At the PET-OMat-S (machine-learned potential) level, Sr2Au3ZnGa4 (P-4m2) shows an E_f of -0.54 eV/atom.
At the AM05 level, IrRhNi2Al4 (R-3m) shows an E_f of -0.81 eV/atom.
According to OFR2, Ba2Pt2Pd2Sb3 (I-4m2) has an E_f of -0.79 eV/atom.
At the optB88-vdW level, CsKSe (P4/nmm) shows an E_f of -1.39 eV/atom.